Computed values

Si$_{3}$CGe$_{2}$ (space group P3m1, no. 156) / DFT-r2SCAN / density of states within about 0.4 eV of the Fermi level 0.106 states/eV per atom
C40 NbGe$_{2}$ / DFT-PBEsol / density of states within about 0.4 eV of the Fermi level 0.357 states/eV per atom
Ba$_{3}$LaAs$_{2}$ (space group C2/m, no. 12) / DFT-PBEsol / density of states within about 0.4 eV of the Fermi level 0.808 states/eV per atom
TiMo$_{2}$NiGe$_{8}$ (space group Pm, no. 6) / DFT-PBE / density of states within about 0.4 eV of the Fermi level 0.365 states/eV per atom
Zr$_{3}$Ag (space group Pm$\bar{3}$m, no. 221) / DFT-r2SCAN / density of states within about 0.4 eV of the Fermi level 1.217 states/eV per atom
WMo3Se3Te5 (space group Pm), neutral Te vacancy (site 3 of 5), 24-atom cell / DFT-PBE / density of states within about 0.4 eV of the Fermi level 0.408 states/eV per atom
CaZn$_{2}$Sb$_{2}$ (space group P$\bar{3}$m1, no. 164), sulfur incorporated on the antimony sublattice (SSb), 1 in 12 / vdW-DF-cx / density of states within about 0.4 eV of the Fermi level 0.171 states/eV per atom
NbAl$_{5}$ (space group C2/c, no. 15), zinc incorporated on the aluminum sublattice (ZnAl) (next to 10 Al and 2 Nb), 1 in 30 / DFT-PBEsol / density of states within about 0.4 eV of the Fermi level 0.331 states/eV per atom
C15 HfZn$_{2}$, manganese incorporated on the hafnium sublattice (MnHf), 1 in 8 / DFT-PBEsol (remark: doubtful) / density of states within about 0.4 eV of the Fermi level 0.770 states/eV per atom
Mg$_{4}$Ag$_{5}$Cd (space group P4/mmm, no. 123), indium incorporated on the magnesium sublattice (InMg) (site 1 of 2), 25% In / MS2 / density of states within about 0.4 eV of the Fermi level 0.255 states/eV per atom
δ-WN, molybdenum incorporated on the tungsten sublattice (MoW), 12.5% Mo / DFT (LDA) / density of states within about 0.4 eV of the Fermi level 0.500 states/eV per atom
Nb6InSn (space group Pm-3), Sb substituting for Sn, 1 in 4 / DFT-PBE (remark: doubtful: the average over energy may be far from the value at the Fermi level itself, and can even change the other way) / density of states within about 0.4 eV of the Fermi level 1.173 states/eV per atom
Zr$_{2}$Ti$_{3}$N$_{5}$ (space group C2/m, no. 12) / DFT (LDA) / density of states within about 0.4 eV of the Fermi level 0.407 states/eV per atom
In$_{2}$GaSb$_{3}$ (space group P3m1, no. 156) / PBE+D3 (remark: doubtful) / density of states within about 0.4 eV of the Fermi level 0.051 states/eV per atom
PbSi$_{2}$Ge$_{3}$ (space group F222, no. 22) / DFT-PBEsol / density of states within about 0.4 eV of the Fermi level 0.139 states/eV per atom
V$_{2}$CoNiSi$_{2}$ (space group P$\bar{4}$m2, no. 115) / DFT-r2SCAN (remark: doubtful) / density of states within about 0.4 eV of the Fermi level 0.529 states/eV per atom / spin polarisation near the Fermi level 76.35 %
Al$_{4}$HfZrC$_{5}$ (space group Cm, no. 8), germanium incorporated on the aluminum sublattice (GeAl) (site 2 of 4), 1 in 12 / DFT-PBE / density of states within about 0.4 eV of the Fermi level 0.095 states/eV per atom
Cd$_{3}$GeS$_{4}$ (space group R3m, no. 160) / DFT-r2SCAN / density of states within about 0.4 eV of the Fermi level 0.071 states/eV per atom
FeCo$_{7}$ (space group P$\bar{6}$m2, no. 187) / DFT-PBE / density of states within about 0.4 eV of the Fermi level 1.109 states/eV per atom / spin polarisation near the Fermi level -44.15 % / largest spin moment on one atom 2.397 μB
SrScB$_{4}$C$_{4}$ (space group P4/m, no. 83), tungsten incorporated on the scandium sublattice (WSc), 1 in 4 / DFT-PBEsol / density of states within about 0.4 eV of the Fermi level 0.071 states/eV per atom
SrCaMg$_{4}$ (space group P6$_{3}$mc, no. 186) / DFT-r2SCAN (remark: doubtful) / density of states within about 0.4 eV of the Fermi level 0.683 states/eV per atom
NbCrN (space group P4/nmm, no. 129), copper incorporated on the chromium sublattice (CuCr), under -1.2% of biaxial strain in the (001) plane, 12.5% Cu / DFT (LDA) / density of states within about 0.4 eV of the Fermi level 0.445 states/eV per atom
RuIrO$_{4}$ (space group P$\bar{4}$2$_{1}$m, no. 113), bismuth incorporated on the ruthenium sublattice (BiRu), 1 in 4 / BLYP / density of states within about 0.4 eV of the Fermi level 0.608 states/eV per atom
TiOsP (space group P-62m), Nb substituting for Ti, 16.7% Nb / DFT-PBE / density of states within about 0.4 eV of the Fermi level 0.582 states/eV per atom
HfZrGe$_{2}$Si$_{2}$ (space group F222, no. 22) / DFT-PBEsol / density of states within about 0.4 eV of the Fermi level 0.324 states/eV per atom / energy of mixing from ZrGeSi and HfGeSi in the F222 structure 0.828 meV/atom
MgCu2-type SrAl2 (space group Fd-3m) / DFT-PBEsol / density of states within about 0.4 eV of the Fermi level 0.505 states/eV per atom
Nb2Mo3W (space group P3m1) / SCAN / density of states within about 0.4 eV of the Fermi level 0.526 states/eV per atom
hexagonal Ta5Si3 (space group P63/mcm), neutral Ta vacancy (8-fold site), 32-atom cell / DFT-PBE / density of states within about 0.4 eV of the Fermi level 0.662 states/eV per atom
NaZn$_{4}$As$_{3}$ (space group R$\bar{3}$m, no. 166) / DFT-r2SCAN / density of states within about 0.4 eV of the Fermi level 0.032 states/eV per atom
CaNi$_{2}$Si (space group P6$_{3}$/mmc, no. 194) / PW91 / density of states within about 0.4 eV of the Fermi level 0.544 states/eV per atom
Zr$_{3}$MoN$_{4}$ (space group P$\bar{6}$m2, no. 187), hafnium incorporated on the zirconium sublattice (HfZr) (site 2 of 2), 1 in 12 / DFT-PBE / density of states within about 0.4 eV of the Fermi level 0.529 states/eV per atom
rock-salt InN / PBE+D3(BJ) / density of states within about 0.4 eV of the Fermi level 0.022 states/eV per atom